First-principles data

gaseous AlH(NH2)2, name: diamidohydridoaluminium by r²SCAN-D4//ωB97X-D3(BJ) (remark: not checked against measurements) -> IE_ad 8.83 eV
gas-phase dissociation BH3(SMe2) → BH2(SMe2) + H by r²SCAN-D4//ωB97X-D3(BJ) (remark: not checked against measurements) -> bond strength (BDE, 0 K) 3.78 eV
amorphous SiO$_2$ with 4.1×10¹⁴ OH/cm², reaction O-H* + HfCp(OMe)3 → O-Hf(C5H5)(OMe)2* + MeOH (HfCp(OMe)3 = (cyclopentadienyl)trimethoxohafnium) at a full inhibitor layer of bis(dimethylamino)dimethylsilane (bound by SiMe2(NMe2)2 + H* → SiC4H12N* + C2H7N; 2.1 per nm²), 1.45 nm² cell by HSE06-D3(BJ)//r²SCAN+rVV10 (remark: not checked against measurements; one patch of a glass that a learned potential made; the slab has a lower form) -> E$_{TS}$ relative to the separated reactants -0.01 eV, activation energy from the adsorbed state 0.76 eV, TS energy on the inhibited surface relative to that on the uninhibited surface, each at its best site 1.15 eV, ΔE$_{rxn}$ (separated reactants → adsorbed products) -0.53 eV, E(separated products) − E(separated reactants) -0.22 eV
aqueous cleavage of the Si-O bond of Si(OPO(OH)2)(OSiH3)2-OSiH3 (a cluster model of SiO2) by water, 3 further explicit waters, in pure water, associative path by B3LYP-D4/C-PCM (remark: this method missed its lab check) -> free-energy increase ΔG at 25 °C between the two states identified by ωB97M-V as setting the barrier 67.9 kJ mol⁻¹
a-MoO$_3$ surface (4.1 OH nm⁻²) representing the native oxide of molybdenum, HfCl4 adsorbed on a full inhibitor layer of acetic acid (bound by AcOH + OH* → C2H3O2* + H2O; 4.1 per nm²), 1.46 nm² cell by rev-vdW-DF2//r²SCAN+rVV10 (remark: not checked against measurements; a structure isn't fully relaxed; includes a rearrangement of the surface; one patch of a glass that a learned potential made; the reference layer relaxed to a lower form) -> ΔE$_{ads}$ for the molecularly adsorbed state (negative = stable) -1.02 eV
the reaction BHCl* → BH* + Cl* on Co(0001) by r²SCAN+rVV10//rev-vdW-DF2 (remark: not checked against measurements) -> energy change of the surface reaction, each species adsorbed on its own -0.37 eV
surface reaction BH$_3$* + F* ⟶ BH$_2$* + HF* on the Ir(211) slab by r²SCAN+rVV10//rev-vdW-DF2 (remark: not checked against measurements) -> energy change of the surface reaction, each species adsorbed on its own 0.13 eV
sinoite (disilicon dinitride oxide), Y-for-Si substitution by r2SCAN -> Q$_{Bader}$(Y), q = +3 2.18 e, Q$_{Bader}$(Y), q = -1 2.11 e
gas-phase ion-pair formation e⁻ + GeEtCl → GeEt⁺ + Cl⁻ + e⁻ by ωB97M-V//ωB97X-D3(BJ) (remark: not checked against measurements) -> thermodynamic threshold energy at 0 K 7.34 eV
the gas-phase dissociation Pb(OH)4⁻ → Pb(OH)3 + OH⁻ by ωB97M-V//ωB97X-D3(BJ) (remark: not checked against measurements) -> energy of dissociation at 0 K 3.00 eV
an O vacancy with added NH near the interface of amorphous Al2O3 on amorphous InGaZn4O7, 0.2 Å into the amorphous Al2O3 from interface 1 by HSE06 (remark: one site in one model; a nearby site is lower; a lower state of another sort isn't counted; a lower structure may be missing; not checked against measurements) -> NH binding energy referenced to the isolated radical (Fermi level at the center of the amorphous InGaZn$_4$O$_7$ bandgap, positive if favorable) 2.60 eV, E$_b$(NH) (free-radical reference, E$_F$ = E$_{CBM}$ of a-InGaZn$_4$O$_7$, positive if bound) 5.08 eV
wurtzite ZnO(0001), hydroxylated (5.6 bridging OH nm⁻²), after HF uptake of 3.7 nm⁻², removal of one surface atom as ZnF2(g), 1.08 nm² cell by HSE06//r²SCAN+rVV10 (remark: not checked against measurements; a rebuilt layer, which a real surface needn't reach; an upper bound; the polar slab has an unscreened field) -> energy of removal at the most favourable site found, using surface ligands where any are needed 3.88 eV
one Al atom filling a monovacancy 4.5 Å beneath the Pd(111) surface by rev-vdW-DF2 -> vertical offset of Al above the highest atoms of the clean substrate -4.51 Å, off-site relaxation distance of aluminum 0.00 Å, shortest Al–Pd distance 2.71 Å, partial charge on Al from Bader analysis 1.83 e, maximal displacement magnitude among host atoms 0.05 Å
hydroxylated monoclinic HfO$_2$($\bar{1}$11) surface (2.3 terminal OH/nm², 2.3 bridging OH/nm²), F atom (bonded to C; one of 3 alike) of intact adsorbed CF4, coverage 0.76 per nm² by r²SCAN ΔSCF on r²SCAN+rVV10 geometries (remark: its lab check passed, but had no case like this) -> F 1s core ionization energy (relative to the vacuum level of the surface with no adsorbate, calibrated using one experimental peak) 694.66 eV
gas-phase reaction Cu(hfac)(NCMe) → Cu(hfac) + MeCN, NCMe: acetonitrile, hfac: hexafluoroacetylacetonato by PBE0-D3(BJ) (remark: this method missed its lab check) -> DH_298 (bond dissociation enthalpy) 139.1 kJ mol⁻¹, ΔS$_{rxn}$ at 298 K and 1 bar 120 J/(mol K)
reaction Co(tmeda)Cl* → CoCl* + tmeda* on Co/Si-terminated CoSi(100) precovered with 15.4 Si per nm², 1.56 nm² cell, tmeda: tetramethylethylenediamine by rev-vdW-DF2 (remark: this method missed its lab check on clean surfaces' barriers; the surface itself rearranges; the layer rearranges into a higher form than its reference, and a lower one may exist; an adsorbed state may be short-lived; the saddle has no imaginary mode on a rigid slab; the layer is metastable; a lower path, on which other bonds change too, may exist; DFT didn't follow the whole path; the saddle is mainly another motion than the bond's breaking) -> reverse activation barrier from the separately adsorbed products 0.87 eV